Calculated properties

Formula  Symmetry  System  Functional  Remark  Result
SrTiO3 in the amorphous state  -  reaction Ti-O + H2 → Ti-H + H-O of one molecule with one Ti-O bond, at one 1.8 Å bond picked as typical, with the attacked Ti bonded to 4 O, and the leaving O to 1 Ti and 4 Sr at angles of 83°, 86°, 106° and 120° to the bond  PBE0-D3(BJ) on r²SCAN+rVV10 geometries  a learned potential made the glass; reducing the cations instead may be far more favourable; the attacked bond doesn't fully break  calculated E_g(Γ) at the transition state 5.17 eV; calculated Γ-point electronic gap of the cell in the reaction's final state 5.11 eV
gaseous Hf(NMe2)2(OH)2  -  name: bis(dimethylamido)dihydroxohafnium  binary-encounter-Bethe (BEB) theory on G0W0 levels//ωB97X-D3(BJ)  not checked against measurements  total EI cross section (50 eV) 25.0 Å²; total EI cross section (70 eV) 26.6 Å²; total EI cross section (100 eV) 26.1 Å²; total EI cross section (200 eV) 20.9 Å²; total EI cross section (500 eV) 12.4 Å²; total EI cross section (1000 eV) 7.54 Å²
additional H atom in a-W2C  -  avg. over cells, lowest-energy site occupancy 1/2, equilibrium with H2 (ideal gas)  r²SCAN  not checked against measurements; a learned potential made the glass  log10 gas pressure (bar, 25 °C) 5.2; log10 gas pressure (bar, 100 °C) 5.5; log10 gas pressure (bar, 400 °C) 6.2
baddeleyite (zirconium(IV) oxide)  -  As_O, O site in a shell of 3 Zr, mean radius 2.09 Å, charge states +3 and +2 with net moments of 0 μB and 1 μB respectively, the +3 state being metastable  DD-r²SCAN  it has rearranged away from the named sites; one charge is never the lowest (negative U); such barriers missed their lab check, and real ones can be far lower  classical e⁻ capture barrier (CCD curve crossing, q_initial = +3) 1.08 eV; Marcus electron-capture barrier, q = +3 0.23 eV
zinc-blende GaAs  F-43m  Te on As's site next to a vacancy of Ga, in its lowest form at each charge  HSE  the spin is unsure  ΔE^f (q = 0, hydrostatic, ΔV/V_0 = -1.5%) -24 meV; ΔE^f (q = 0, hydrostatic, ΔV/V_0 = +1.5%) 0 meV; strain-induced change in formation energy of the defect in charge state 0, most favourable orientation, (001) biaxial strain of -2% -138 meV; strain-induced change in formation energy of the defect in charge state 0, most favourable orientation, (001) biaxial strain of +2% -76 meV; change in defect formation energy at -1% strain under uniaxial stress along [110] for charge state 0, most favorable orientation -34 meV; change in defect formation energy at +1% strain under uniaxial stress along [110] for charge state 0, most favorable orientation -28 meV
N(CH3)2 elimination from surface-bound Mo(N(CH3)2)4, giving adsorbed Mo(N(CH3)2)3 and adsorbed N(CH3)2, on Mo(321) with 10.8 O atoms/nm² preadsorbed  -  periodic surface cell of 1.67 square nanometres  harmonic transition-state theory on RPBE//rev-vdW-DF2  the barrier may be far too high, as the path may not begin at the reactant's lowest pose; the layer rearranges into a higher form than its reference, and a lower one may exist; may be too fast, as any rise to the separated fragments isn't counted  log10 of the probability of reaction per impinging gas molecule at 300 °C, provided the layer does not block it -18.3
gaseous AlH(OSiH3)  -  name: hydrido(siloxo)aluminium  binary-encounter-Bethe (BEB) theory on G0W0 levels//ωB97X-D3(BJ)  not checked against measurements  rate coefficient for ionization by electron impact (Maxwell–Boltzmann distribution, k_BT_e = 2 eV) 4.1e-16 m³/s; rate coefficient for ionization by electron impact (Maxwell–Boltzmann distribution, k_BT_e = 3 eV) 2.8e-15 m³/s; rate coefficient for ionization by electron impact (Maxwell–Boltzmann distribution, k_BT_e = 5 eV) 1.6e-14 m³/s; rate coefficient for ionization by electron impact (Maxwell–Boltzmann distribution, k_BT_e = 10 eV) 7.5e-14 m³/s
ordered Mg0.125Zn0.875Se  F-43m  Hf_Mg, ordered alloy  DD-RSH-CAM  -  PL band width W(300 K) for hole capture by the +1 state 0.30 eV
amorphous SiO2 with 4.1 OH per nm²  -  band of the Mo-Cl stretch of Cl bonded to Mo (one mode per cell) at the reacting site after the step O-H* + (O)2MoCl3* → (O)3MoCl2* + HCl (earlier: MoCl5 binds at O-H and loses Cl as HCl, then the grafted group loses Cl as HCl to another O-H), 1.5 nm² cell  GGA-PBEsol  such values missed their lab check in r2SCAN+rVV10; one small patch, and a learned potential made the glass; the product may have lower forms; less sure, as it couples to atoms that were held  harmonic vibrational wavenumber ν̃ 429 cm-1
HfF4(-111) surface  -  ligand transfer F* + Si(CH3)4 → CH3* + SiF(CH3)3, which hands CH3 to a top Hf atom (originally bonded to 6 F), in-plane supercell area: 1.78 nm2  transition-state theory on r²SCAN+rVV10  this method missed its lab check on barriers  log10(k/s⁻¹) from the adsorbed state at 150 °C -3.8; log10(k/s⁻¹) from the adsorbed state at 250 °C -0.7; log10(k/s⁻¹) from the adsorbed state at 350 °C 1.3
free-standing (-111) slab of monoclinic (P21/c) ZrO2 with 6 cation layers  -  bare, doped with 1 Y for Zr and 1 interstitial H per 44 Å² cell, dopants in the middle layers  r²SCAN+rVV10  not checked against measurements  avg. effective CN of Y 6.8; average Y–ligand distance in the first coordination shell 2.259 Å; mean QTAIM charge of Y 2.24 e; closest Y···H contact distance 2.69 Å; mean change of the bond vectors well away from the dopants 0.02 Å
La interstitial in a-Ta4N  -  initially placed in the largest voids and relaxed, averaged over sites  r²SCAN  a learned potential made the glass  QTAIM charge of La at the equilibrium position 0.84 e; Bader volume of La at its equilibrium site 20.2 Å^3; La magmom, relaxed site 0 μB; shortest La–X distance (X = any atom), relaxed geometry 2.56 Å
O vacancy with 2 N in place of 2 O beside it near the interface of orthorhombic HfO2(100) on amorphous SiO2  -  orthorhombic HfO2 side, distance to interface 1 = 0.7 Å  TASK  one site in one model; a metastable level in HSE06; involves a charge at which two N have bonded as N2 or its anion; the defect moves or rebonds away from this site; includes a wider rearrangement of the stack; the same calculation in HSE06 missed its lab check  E(+5/+4) − E_v, orthorhombic HfO2 0.95 eV; E(+3/+2) − E_v, orthorhombic HfO2 2.96 eV; E(+2/+1) − E_v, orthorhombic HfO2 4.53 eV
the reaction SiH3CH3* → SiH2CH3* + H* on Si/Ti-terminated C54-TiSi2(131) (axes a < b < c)  -  -  optB88-vdW//rev-vdW-DF2  the same calculation in rev-vdW-DF2 missed its lab check  reaction barrier measured from the adsorbed reactant 0.11 eV; transition-state energy relative to the gas-phase reactant -0.99 eV
Al(C2H5)2F* → Al(C2H5)F* + C2H5* on Al/Ru-terminated RuAl(110)  -  -  rev-vdW-DF2  this method missed its lab check  reaction barrier measured from the adsorbed reactant 0.07 eV; transition-state energy relative to the gas-phase reactant -1.97 eV
amorphous indium-zinc oxide (2:1 In:Zn)  -  In atom (bonded to 6 O; 3.46 Å from the defect) at an O vacancy holding one H (charge +1; as H on metal; the missing O was bonded to 3 In and 1 Zn; nearest metals Zn at 2.0 Å, In at 2.1 Å, In at 2.2 Å, In at 2.8 Å and In at 3.5 Å)  r²SCAN  not checked against measurements; a learned potential made the glass; without the cell's charged background, about 0.2 eV higher per unit of positive charge; with the core hole its sign may differ  initial-state chemical shift of the In 1s binding energy from its mean in the defect-free film 0.12 eV; initial-state In 1s core-level shift (CLS) from the same atom's binding energy in the pristine structure 0.03 eV
Mg,Nb co-doped antipolar orthorhombic Pbca HfO2 with 6.25% Mg and 12.5% Nb on the cation sites  -  cell and ions relaxed to zero stress, single Hf26Nb4Mg2O64 SQS cell  r²SCAN  not checked against measurements  relative energy (polar Pca2_1 phase = 0) -8.4 meV per formula unit
wurtzite GaN  P63mc  Sc on Ga's site next to Sn on Ga's site, charge +1  r²SCAN  -  net atomic charge from Bader analysis for one N atom 1.2 Å from the center of the defect -1.64 e; net atomic charge from Bader analysis for one N atom 2.2 Å from the center of the defect -1.67 e; average net Bader charge of 2 nitrogen atoms at a distance of 2.6 Å from the defect centre -1.60 e; average net Bader charge of 2 gallium atoms at a distance of 2.8 Å from the defect centre 1.62 e; average net Bader charge of 2 nitrogen atoms at a distance of 3.2 Å from the defect centre -1.66 e; net atomic charge from Bader analysis for one N atom 3.5 Å from the center of the defect -1.60 e
VSi2 (vanadium disilicide)  P6_222  freestanding [2-1-10]-oriented nanowire, 0.65 nm in diameter,, 12 atoms per unit cell, composition V4Si8, T = 300 K, transport along the wire axis  r²SCAN  not checked against measurements; partly reconstructed from the ideal cut; magnetic here, unlike the bulk, perhaps spuriously; functionals differ widely on its moments; another spin state competes  ballistic electrical conductance for a chemical potential shift of -0.2 eV 1.12 G₀; ballistic electrical conductance for a chemical potential shift of -0.1 eV 1.29 G₀; ballistic electrical conductance for a chemical potential shift of +0.1 eV 1.51 G₀; ballistic electrical conductance for a chemical potential shift of +0.2 eV 0.977 G₀
rearranged a-Si3N4 with F and NH, loaded with 1.7 adsorbed HF per nm²  -  in-plane supercell area: 1.16 nm2  r²SCAN+rVV10  a rebuilt layer, which a real surface needn't reach; from a provisional projection; one patch of a glass that a learned potential made  average N-Si back-bond ICOHP before surface modification (bonds that stay intact, surface N that receives 1 added H) -7.90 eV; average N-Si back-bond ICOHP after surface modification (unbroken bonds, surface N with 1 added H) -8.38 eV
ordered Hf0.5Zr0.5O2  Pc  W_Hf–Si_Hf center, polar orthorhombic phase, Hf and Zr in alternate (001) planes, charge +1, spin 1/2, about C1 symmetry, nucleus: O with 1 W at 2.04 Å, 2 Zr at 2.17 to 2.26 Å and 1 Hf at 2.30 Å, 2.04 Å from the atom with the most spin  r²SCAN on HSE06 geometries  in a test radical the isotropic part was over 25% off the all-electron value  isotropic hyperfine interaction with the oxygen-17 nucleus -3.99 MHz; A_dip(¹⁷O) (A∥ = A_iso + 2A_dip) -5.23 MHz
surface-fluorinated wurtzite ZnO(10-10), θ(F) = 11.9 nm⁻²  -  ligand transfer F* + Al(CH3)2(OCH3) → OCH3* + AlF(CH3)2, which hands OCH3 to a top Zn atom (originally bonded to 4 F and 1 O), in-plane supercell area: 1.34 nm2  r²SCAN+rVV10  other bonds change too; the surface is metastable, as it has a lower form  equilibrium length of the newly formed O-Zn bond in the optimized product structure 1.94 Å
isolated P atom on free-standing pristine single-layer 1H-WS2  -  as landed  r²SCAN+rVV10  -  distance to the membrane center plane 3.56 Å; Bader effective charge of P 0.30 e; magnetic moment in the PAW sphere of P 0.36 μB; distance d(P–S) from the guest P to the sheet's closest S 2.02 Å; largest sheet-atom displacement 0.04 Å; net magnetic moment 1 μB
HCHO on Ru(0001) in the presence of preadsorbed EtCp (1.9 ligands/nm²)  -  periodic surface cell of 1.59 square nanometres  rev-vdW-DF2  this method missed its lab check on clean surfaces; the clean surface's cell may differ in width  adsorption energy relative to that on the clean surface (positive = destabilized) 0.00 eV
Al(iPr-amd)Cl2 adsorbed on Al/Cu-terminated θ-CuAl2(101)  -  iPr-amd: N,N'-diisopropylacetamidinate  RPBE//rev-vdW-DF2  the same calculation in rev-vdW-DF2 missed its lab check  binding energy to the surface (negative if bound) 0.77 eV; energy of formation from Al(s), CH4(g), NH3(g), HCl(g) and H2(g) 5.72 eV
the aqueous cleavage of the Si-O bond of Si(OH)3-OH by HF2⁻  -  6 further explicit waters, etchant at 1 mol/L, associative path  LC-ωPBE-D3(BJ)/SMD//B3LYP-D4  this method missed its lab check; the change with temperature is unreliable  decadic logarithm of the Eyring–Polanyi rate per bond in s⁻¹ at 80 °C with etchant at 1 mol dm⁻³ 3.2
SiC (carborundum)  P6_3mc  O_i at the 90° C-core Shockley partial in the basal plane, 4H polytype, Burgers vector 1/3⟨1-100⟩, line along ⟨11-20⟩, glide plane (0001), core structure: glide set, with the double-period reconstruction, one defect per 12.3 Å of line  HSE06 on r²SCAN geometries  the same calculation in r2SCAN missed its lab check in Si; the core shifts or is rebuilt, so it depends on the defects' spacing  E_b to the dislocation (E_b > 0 attractive), E_F − E_VBM = 0.49 eV 5.90 eV; E_b to the dislocation (E_b > 0 attractive), E_F − E_VBM = 2.91 eV 2.89 eV
reaction AlH(Cp)* → Al(Cp)* + H* on Al/Cu-terminated η2-CuAl(001) (axes b < c < a)  -  -  rev-vdW-DF2  -  length of the breaking Al-H bond in the transition state 2.81 Å; abs(ν_imag) at the TS, rigid slab 47 cm-1; Q_ads^TS (Bader, net) -0.12 e; change in forward activation energy on including zero-point energy -0.01 eV
aqueous H2O attack on the Si-O bond of the Si(CH2CH2CF3)(CH3)2-OSiH3 cluster (silylated oxide or low-k film model)  -  associative pathway in pure water, 3 extra explicit H2O  r²SCAN-D4/SMD//B3LYP-D4  this method missed its lab check  relative Gibbs energy of the pre-reactive complex (25 °C, separated reactants as zero) 22.0 kJ/mol; Gibbs energy of activation Δ‡G for TS1 measured from the isolated reactants (formation of the Si-O bond, 25 °C) 142.9 kJ/mol; free energy of the adduct intermediate relative to the isolated reactants at 25 °C 133.3 kJ/mol; G(TS2) − G(separated reactants) for Si–O bond breaking with H transfer at 25 °C 138.1 kJ/mol; Gibbs free energy of the product complex relative to the separated reactants at 25 °C 26.0 kJ/mol
CHNH* dissociation to CNH* + H* at the (111) surface of platinum  -  -  optB88-vdW//rev-vdW-DF2  not checked against measurements  reaction energy at infinite separation of the adsorbed species 0.13 eV
Rh(CH2CHCH2)(CO)2* → Rh(CO)2* + CH2CHCH2* on Rh(111) with 2.0 CH2CHCH2/nm² preadsorbed  -  periodic surface cell of 1.01 square nanometres  harmonic transition-state theory on r²SCAN+rVV10//rev-vdW-DF2  the same calculation in rev-vdW-DF2 missed its lab check on clean surfaces' barriers; the layer rearranges into a higher form than its reference, and a lower one may exist; DFT didn't follow the whole path; the slab's lower magnetic state isn't used; may be too fast, as any rise to the separated fragments isn't counted  log10 k_f(200 °C) in s⁻¹ 2.7; log10 k_f(300 °C) in s⁻¹ 4.4; log10 k_f(400 °C) in s⁻¹ 5.6; log10 of the probability of reaction per impinging gas molecule at 300 °C, provided the layer does not block it 0.0
clean α-Al2O3(0001) surface  -  ordered monolayer of the carboxylic acid C7H5F9O2 (R-COOH → RCOO* + H*, R = 1H,1H,2H,2H-perfluorohexyl, H* on a surface anion), coverage 2.56 molecules nm⁻², 1 per surface cell  BEEF-vdW on rev-vdW-DF2 geometries  not checked against measurements; includes a rearrangement of the surface  SAM formation energy per molecule vs the unfunctionalized surface and gas-phase precursor (negative if exothermic) -2.58 eV